DFT results

formula	symmetry	case	method	remark	result
Ti2PdNiSi4	Pm	neutral Pd-on-Si antisite (next to 2 Ni, 1 Pd, 3 Si and 4 Ti), 32-atom cell	PBEsol	-	density of states within about 0.4 eV of the Fermi level 0.456 states/eV per atom
Pt3S2Se4	P3m1	Sb substituting for S (site 2 of 2), 1 in 8	r²SCAN	doubtful: the average over energy may be far from the value at the Fermi level itself, and can even change the other way	density of states within about 0.4 eV of the Fermi level 0.200 states/eV per atom
Pt2Pd2GeSi3	Pm	under -1.6% of biaxial strain in the (001) plane (on the ordered crystal's own axes)	PBE	-	density of states within about 0.4 eV of the Fermi level 0.285 states/eV per atom
NbVW2	P2/m	-	AM05	-	density of states within about 0.4 eV of the Fermi level 0.791 states/eV per atom
B1 hafnium nitride	-	-	r²SCAN+SOC	-	density of states within about 0.4 eV of the Fermi level 0.283 states/eV per atom
ZrScAgHg5	Amm2	-	PBEsol	-	density of states within about 0.4 eV of the Fermi level 0.579 states/eV per atom; energy of mixing from ZrScHg6 and ZrScAg6 in the P-6m2 structure -12.87 meV/atom
Ge2Sn5Si	R3m	-	PBEsol	-	density of states within about 0.4 eV of the Fermi level 0.100 states/eV per atom
Si2CGe	P3m1	neutral Ge antisite on the Si site (GeSi) (site 1 of 6), 36-atom cell	PBEsol	-	density of states within about 0.4 eV of the Fermi level 0.226 states/eV per atom